Simulation summary

SF4/RuAl(110) adsorption system with a bare substrate, molecular adsorbate, areal density 1.00 nm⁻² by r2SCAN+rVV10 (remark: this method missed its lab check; at best metastable, as a reacted form is lower in r2SCAN+rVV10) -> adsorption energy (negative if bound) -0.35 eV
amorphous InGaZnO4 (cooled at 270 K/ps), Zn atom (neighbours O at 1.93, 2.03 and 2.06 Å; H at 1.72 Å; nearest metal Ga at 2.78 Å; 1.72 Å from the defect) at an O vacancy holding one H (charge -1; as H on metal; the missing O was bonded to 2 In and 2 Zn; nearest metals Zn at 1.9 Å, In at 2.0 Å, In at 2.5 Å, Zn at 2.8 Å and In at 3.5 Å) by LAK on r2SCAN geometries (remark: such values missed their lab check; a learned potential made the glass; metals trap two of the electrons, and in HSE06 such forms are almost never as stable as charge +1; includes a lasting rearrangement of the glass) -> quadrupole coupling C_Q of ⁶⁷Zn -19.7 MHz, field-gradient asymmetry η 0.76
the reaction Al(iPr-amd)I* → AlI* + iPr-amd* on Al/Co-terminated CoAl(110), iPr-amd: N,N'-diisopropylacetamidinate by optB88-vdW//rev-vdW-DF2 (remark: this method puts whole depositions too far uphill; a bond is so stretched that an adsorbate may be little more than its pieces) -> reaction energy (each species adsorbed separately) 1.09 eV
IrO2 in P42/mnm, no. 136, Al_{Ir} defect by optB86b-vdW on r2SCAN geometries (remark: not checked against measurements) -> solution energy (against bulk Al and bulk Ir) -5.67 eV
amorphous phase of In-Ga-Zn-O with 10:1:1 cation stoichiometry, O atom (of a hydroxyl; neighbours In at 2.24 Å (which has 6 O), In at 2.40 Å (6 O), In at 2.44 Å (6 O); H at 0.967 Å; 0.97 Å from the defect) at an O vacancy holding two H (charge +2; as one H on metal and a hydroxyl; the missing O was bonded to 4 In; nearest metals In at 2.1 Å, In at 2.2 Å, In at 2.3 Å, In at 2.3 Å and In at 3.4 Å) by r2SCAN ΔSCF (remark: a learned potential made the glass; without the cell's charged background, about 0.2 eV higher per unit of positive charge) -> core-level O 1s binding-energy shift (relative to its element's mean in the defect-free film) 1.66 eV
BaIr2B2 in I4/mmm, no. 139, r2SCAN-optimized geometry by GGA-PBEsol -> mean Fermi velocity 5.50 ×10⁵ m/s
N on O's site in amorphous In-Ga oxide (In:Ga = 3:1), at an O site originally bonded to Ga at 1.97 Å, In at 2.12 Å, In at 2.19 Å, In at 2.32 Å, Fermi level at the conduction band minimum, against ½N2 and ½O2 by DD-PBE0 (remark: a learned potential made the glass; not checked against measurements, and a related check on crystals missed; one site in one model) -> formation energy (charge +1) 5.62 eV, formation energy (charge -1) 4.33 eV
bare Mo(110), O atom (in CH3O; bonded to C, and to 3 Mo of the surface) of reacted MeOH (split into CH3O (on Mo) and H (on Mo)), coverage 0.89 per nm² by r2SCAN ΔSCF on r2SCAN+rVV10 geometries (remark: other products may be lower) -> core-level O 1s binding energy (from the Fermi level, calibrated to one measured line) 532.20 eV
hcp Co in P63/mmc, no. 194, nearest-neighbor v_{Co}–Si_{Co} pair, in the most stable geometry along its diffusion pathway by GGA-PBEsol -> local moment on the solute -0.1 μB, change in the total moment from the defect -4.8 μB
an isolated pair of neutral C and Nb atoms, lowest electronic state found, classical scattering by the repulsive part of the potential, C striking Nb at rest, by laboratory energy by scalar-relativistic r2SCAN (remark: not checked against measurements) -> nuclear stopping cross section (at 113 eV) 55.4 eV Å², nuclear stopping cross section (at 339 eV) 99.1 eV Å², nuclear stopping cross section (at 1129 eV) 154 eV Å², nuclear stopping cross section (at 3388 eV) 201 eV Å²
gaseous GaH2(OiPr), name: dihydrido(isopropoxo)gallium by binary-encounter-Bethe (BEB) theory on Hartree-Fock orbitals with an ωB97M-V threshold (remark: not checked against measurements) -> electron-impact ionization rate coefficient (Maxwellian electrons, kT = 2 eV) 2.1e-16 m³/s, electron-impact ionization rate coefficient (Maxwellian electrons, kT = 3 eV) 1.9e-15 m³/s, electron-impact ionization rate coefficient (Maxwellian electrons, kT = 5 eV) 1.4e-14 m³/s, electron-impact ionization rate coefficient (Maxwellian electrons, kT = 10 eV) 8.2e-14 m³/s
gaseous AlH(N(CH3)2)2, 10 Pa in 100 Pa N2 by unimolecular rate theory on PBE0-D3(BJ) (remark: the same calculation in ωB97M-V missed its lab check on main-group rates) -> log10 of the total one-step unimolecular decomposition rate in s⁻¹ (100 °C) -11.0, log10 of the total one-step unimolecular decomposition rate in s⁻¹ (200 °C) -5.8, log10 of the total one-step unimolecular decomposition rate in s⁻¹ (300 °C) -2.5, log10 of the total one-step unimolecular decomposition rate in s⁻¹ (400 °C) -0.1, temperature at which the total one-step unimolecular decomposition rate reaches 0.01 s⁻¹ 315 °C
single Ru adatom on Bi-substituted Cu(111) (Bi in 1/4 of the top layer) by transition-state theory on RPBE with r2SCAN+rVV10's prefactor (remark: not checked against measurements; the adatom is metastable, as it's lower once it enters or rearranges the surface; functionals disagree on its spin; the added element's arrangement is assumed; the prefactor is assumed, and may be tenfold off) -> rate per path of exchange with a surface atom (25 °C) 0.094 s⁻¹, rate per path of exchange with a surface atom (100 °C) 47 s⁻¹, rate per path of exchange with a surface atom (250 °C) 57000 s⁻¹, rate per path of exchange with a surface atom (400 °C) 2.9e+06 s⁻¹
clean (100) surface of TiN, C atom (bonded to H and 2 C, and to Ti of the surface; C-C 1.48 Å, C-surface Ti 2.26 Å) of intact adsorbed pyridine, surface coverage 0.86 nm⁻² by RPBE ΔSCF on r2SCAN+rVV10 geometries (remark: not checked against measurements) -> core-level C 1s binding-energy shift (relative to C bonded to H and 2 C in gaseous pyridine, 1.39 and 1.39 Å from its heavy neighbours, after adding the adsorbate-free surface's work function) -4.42 eV
cyclo[C(CH2CH3)(SiI)CHCHCHCH]* → EtCp* + SiI* on Ni/Si-terminated NiSi(111) by r2SCAN+rVV10//rev-vdW-DF2 (remark: not checked against measurements) -> reaction energy (each species adsorbed separately) -1.21 eV
bond scission of adsorbed SiHN(CH3)2 that gives N(CH3)2* and SiH* on the Si-terminated (110) surface of Mo5Si3 by harmonic transition-state theory on RPBE//rev-vdW-DF2 -> log10 of the forward rate constant in s⁻¹ (200 °C) 0.1, log10 of the forward rate constant in s⁻¹ (300 °C) 2.2, log10 of the forward rate constant in s⁻¹ (400 °C) 3.7, log10 of the backward rate constant in s⁻¹ (300 °C, per site at unit coverages) 3.5
aqueous-phase [In(C3H7NO2)(OH)(H2O)4]2+, octahedral, singlet, ligand bound by 1 carboxyl O, protonated at amine N; ligand, in any protonation state: β-alaninate by B3LYP-D4/C-PCM with no outer waters -> highest harmonic wavenumber 3803 cm-1
ZrN in Fm-3m, dissolved Co, rich limits set by the pure elements or spontaneous vacancies, ignoring other compounds by RPBE on r2SCAN geometries (remark: the same calculation in r2SCAN missed its lab check) -> equilibrium activation energy of diffusion by Zr vacancies, from its most stable site (Zr-rich) 5.84 eV, equilibrium activation energy of diffusion by N vacancies, from its most stable site (Zr-rich) 2.67 eV, equilibrium activation energy of diffusion by Zr vacancies, from its most stable site (N-rich) 2.41 eV, equilibrium activation energy of diffusion by N vacancies, from its most stable site (N-rich) 7.12 eV
As substituting for Si at the (114)[1-10] symmetric tilt grain boundary in C11b MoSi2, one solute atom per 0.81 nm² by r²SCAN (remark: not checked against measurements) -> segregation energy from a substitutional site in bulk MoSi2 (negative if bound) (most stable site) -0.57 eV
gas-phase reaction Te(OMe)2 + NH3 → Te(NH2)(OMe) + MeOH by r2SCAN-D4//PBE0-D3(BJ) (remark: not checked against measurements; the barrier from the reactants' complex may be much higher) -> activation enthalpy at 298 K (one step, from separated reactants) 55.4 kJ/mol
Al3Sc in Pm-3m, no. 221, free-standing (100) slab, 1.02 nm thick,, conduction along [011] at 300 K, ordered array of 6 chlorine adatoms per nm² on the upper face of 5 atomic layers ending in aluminum on both sides by r²SCAN (remark: not checked against measurements) -> ballistic conductance per width (Fermi level shifted by -0.2 eV) 6.27 G₀/nm, ballistic conductance per width (Fermi level shifted by -0.1 eV) 5.48 G₀/nm, ballistic conductance per width (Fermi level shifted by +0.1 eV) 6.35 G₀/nm, ballistic conductance per width (Fermi level shifted by +0.2 eV) 6.66 G₀/nm
amorphous Al2O3 film with TiN(001) top and bottom electrodes and 5.2 × 10¹⁴ cm⁻² of extra oxygen, O atom (bonded to 2 Al at 1.80 to 1.82 Å and 1 Ti at 1.91 Å; 2.5 Å from the defect's centre; 1.8 Å into the amorphous Al2O3 from the electrode's outer plane) at an O vacancy (1.9 Å into the amorphous Al2O3 from the electrode's outer plane) in a stack by r2SCAN ΔSCF (remark: atoms' shifts narrowly missed their lab check; one small model of the interface; the stack has a lower, rebuilt form) -> core-level O 1s binding-energy shift (relative to the same atom without the defect) 0.53 eV
indium gallium oxide (amorphous, 1 In per 5 Ga), O atom (neighbours Ga at 1.90 Å (which has 4 O), Ga at 1.93 Å (4 O), Ga at 1.98 Å (4 O); 3.88 Å from the defect) at an O vacancy (charge +2; the missing O was bonded to 3 Ga; nearest metals Ga at 2.0 Å, Ga at 2.1 Å, Ga at 2.5 Å, In at 3.0 Å and Ga at 3.3 Å) by LAK on r2SCAN geometries (remark: such values missed their lab check; a learned potential made the glass) -> quadrupole coupling C_Q of ¹⁷O 2.82 MHz, field-gradient asymmetry η 0.68
Ge, O_{Ge} defect, spin-1/2 defect with net charge -1, off-site O in a vacancy-interstitial-type geometry by GGA-PBEsol (remark: from a small supercell, whose images affect the defect strongly) -> distance from O to Ge (the 2 nearest Ge among the neighbors of O and of its starting site) 1.88 Å, distance from O to Ge (the 3rd nearest Ge among the neighbors of O and of its starting site) 2.72 Å, distance from O to Ge (the 4th nearest Ge among the neighbors of O and of its starting site) 2.97 Å